Computed values

Compound	Case	Functional	Remark	Result
perovskite SrTiO3 with 1 Sr replaced by Na and 1 Ti by Ta in a supercell of 8 formula units	unstressed Cm phase, single quasi-random configuration, pseudocubic frame with a ≤ b ≤ c	PBEsol on r²SCAN+rVV10 geometries	not checked against measurements	avg. Ti Born effective charge (BEC, aa component) 6.93 e; bb component of the Born effective charge tensor averaged over Ti sites 6.92 e; mean Ti Born charge Z* parallel to the c axis 6.92 e; avg. Ta Born effective charge (BEC, aa component) 7.96 e; bb component of the Born effective charge tensor averaged over Ta sites 7.88 e; mean Ta Born charge Z* parallel to the c axis 7.88 e
anatase TiO2 with 3 V for Ti and 1 Li for Ti in 16 formula units	lowest arrangement found, stress-free, space group P1, the ideal anatase cell's axes a ≤ b	PBEsol on r²SCAN+rVV10 geometries	not checked against measurements	avg. Ti Born effective charge (BEC, aa component) 6.36 e; bb component of the Born effective charge tensor averaged over Ti sites 6.32 e; mean Ti Born charge Z* parallel to the c axis 5.70 e; avg. V Born effective charge (BEC, aa component) 6.55 e; bb component of the Born effective charge tensor averaged over V sites 5.69 e; mean V Born charge Z* parallel to the c axis 5.42 e
rutile TiO2 with 2 In for Ti and 1 O vacancy in 16 formula units	lowest arrangement found, stress-free, space group P1, the ideal rutile cell's axes a ≤ b	PBEsol on r²SCAN+rVV10 geometries	not checked against measurements; the rutile cell can't hold a distortion that may lower it	avg. Ti Born effective charge (BEC, aa component) 5.63 e; bb component of the Born effective charge tensor averaged over Ti sites 5.63 e; mean Ti Born charge Z* parallel to the c axis 6.86 e; avg. In Born effective charge (BEC, aa component) 3.74 e; bb component of the Born effective charge tensor averaged over In sites 3.71 e; mean In Born charge Z* parallel to the c axis 3.96 e
rutile TiO2 with 1 Zn for Ti and 1 W for Ti in 16 formula units	lowest arrangement found, stress-free, space group Fmm2, the ideal rutile cell's axes a ≤ b	PBEsol on r²SCAN+rVV10 geometries	not checked against measurements	avg. Ti Born effective charge (BEC, aa component) 6.21 e; bb component of the Born effective charge tensor averaged over Ti sites 6.21 e; mean Ti Born charge Z* parallel to the c axis 7.46 e; avg. W Born effective charge (BEC, aa component) 8.73 e; bb component of the Born effective charge tensor averaged over W sites 8.73 e; mean W Born charge Z* parallel to the c axis 8.55 e